Calculated properties

Compound & Space group & System & Method & Remark & Result & experiment \\
\hline
Pb$_{2}$ZrTiO$_{6}$ (lead zirconium titanium oxide) & R3m & - & HSE06 hybrid DFT & - & calculated smallest direct gap 4.198 eV & - \\
SnW$_{3}$O$_{8}$ (tin tungsten oxide) & R$\bar{3}$ & on the lattice of Zr3SnO8 & DFT (PBEsol) & - & mean distance to the nearest neighbour 2.021 Å; mean distance from the W site to its 6 nearest neighbours 1.991 Å & - \\
Sn$_{4}$S$_{5}$Se$_{3}$ & Cm & -4.5% biaxial strain in the (100) plane, other dimensions held & PET-OMAD-S (machine-learned potential) & - & energy relative to the unstrained cell 31.16 meV/atom; mean in-plane stress, positive in tension -5.205 GPa & - \\
Sn$_{3}$Ge$_{4}$Si$_{3}$ & Cm & +3% biaxial strain in the (11-20) plane, other dimensions held & vdW-DF-C09 & - & energy relative to the unstrained cell 20.14 meV/atom; mean in-plane stress, positive in tension 3.690 GPa & - \\
CsAuO & Cmcm & - & DFT (PBEsol) & - & lattice constant a 5.790 Å; lattice constant b 10.56 Å; lattice constant c 5.831 Å; density 6.441 g/cm³; mean distance to the nearest neighbour 2.330 Å & CsAuO (tetragonal, KAgO type, I-4): density = 7.26 g/cm³ (directly measured density) \\
CSi$_{5}$N$_{8}$ & I$\bar{4}$ & - & DFT (PBEsol) & doubtful & hole mass (harmonic mean over directions) 1.422 m_e & - \\
Al$_{4}$NP$_{3}$ & R3m & on the lattice of Ga4NP3 & HSE03 & - & calculated smallest direct gap 0.962 eV & - \\
Ag2I3 & R-3c & at 3 GPa & rSCAN & - & density of states within about 0.2 eV of the Fermi level 0.952 states/eV per atom & - \\
MgGe$_{3}$Zn$_{2}$O$_{6}$ & P3m1 & - & HSE06 hybrid DFT & - & calculated smallest direct gap 1.827 eV & - \\
zircon-type ZrSiO$_{4}$ & - & +3% biaxial strain in the (100) plane, other dimensions held & DFT (PBE) & - & calculated band gap 4.27 eV & unstrained ZrSiO4 (body-centred tetragonal, I41/amd): band gap = 6.5 eV (approximate experimental value) \\
K$_{2}$VNbO$_{6}$ (potassium vanadium niobium oxide) & P4/mmm & at 10 GPa & DFT (PBEsol) & doubtful: the gap is so narrow that the bands may be crossed or inverted & calculated band gap 0.10 eV & - \\
Ti$_{2}$N$_{2}$ClBr & Pmm2 & -1.5% biaxial strain in the (001) plane & MACE-MPA-0+D3(BJ) (machine-learned potential) & - & energy relative to the unstrained cell 5.015 meV/atom; mean in-plane stress, positive in tension -3.108 GPa & - \\
TiHfSrBaO$_{6}$ & Pmmm & - & LAK & doubtful: the result may have an error that comes from the set-up or the analysis & mean electron mass 0.80 electron masses & - \\
Ca$_{2}$TiRuO$_{6}$ (calcium titanium ruthenium oxide) & P4/mmm & on the lattice of Sr2TiRuO6 & rVV10 & - & net moment 0.07 μB per atom & - \\
NiAg intermetallic & Cmmm & - & r2SCAN meta-GGA & - & mean Fermi velocity 4.024 10⁵ m/s; largest spin moment on one atom 0.501 μB & - \\
Fe$_{2}$Co$_{3}$PtNi$_{2}$ intermetallic & Pmmm & -2% biaxial strain in the (001) plane & EAM (force field) & - & energy relative to the unstrained cell 3.907 meV/atom; mean in-plane stress, positive in tension -2.990 GPa & - \\